1. the reaction CH3C(CH3)CH3* → CH3CCH3* + CH3* on N/Ti-terminated TiN(100): RPBE//rev-vdW-DF2 activation energy from the adsorbed reactant 2.15 eV
2. amorphous SiO2 with 1.4 free OH per nm², ligand transfer O* + Hacac → O-H* + acac*, which hands acac to a top Si atom (originally bonded to 4 O), 1.45 nm² cell: HSE06-D3(BJ)//r²SCAN+rVV10 (remark: not checked against measurements; a higher saddle may lie on the way; a lower path may exist; one patch of a glass that a learned potential made; the barrier may be largely the molecule's release from another site; the site is in a strained three-membered ring; the surface is metastable, as it has a lower form) forward activation barrier starting from the adsorbed reactant 1.74 eV, TS energy relative to separated reactants 0.12 eV, reverse reaction barrier 1.32 eV
3. conversion of aqueous [Sn(H$_2$O)$_5$]²⁺ to [Sn(NH$_2$OH)(H$_2$O)$_5$]²⁺ by uptake of one NH$_2$OH, ligand, in any protonation state: hydroxylamine: DLPNO-CCSD(T)/CBS//B3LYP-D4 plus ωB97M-V/SMD solvation with no outer waters (remark: the same calculation in ωB97M-V/SMD missed its lab check; the method's mean absolute error on like measurements is 9.5 log units) lg K for complex formation at 25 °C 3.3
4. amorphous phase of In-Ga-Zn-O with 4:2:3 cation stoichiometry, In atom (bonded to 5 O; to 6 O without the defect; 2.56 Å from the defect) at an O vacancy (charge 0; the missing O was bonded to 3 In and 1 Zn; nearest metals Zn at 1.8 Å, In at 2.1 Å, In at 2.6 Å, In at 2.7 Å and Ga at 3.1 Å): r²SCAN (remark: not checked against measurements; a learned potential made the glass; with the core hole its sign may differ) initial-state In 1s core-level shift (CLS) from the mean In binding energy in the defect-free film 0.10 eV, initial-state contribution to the In 1s binding energy shift, referenced to the same atom with no defect present 0.30 eV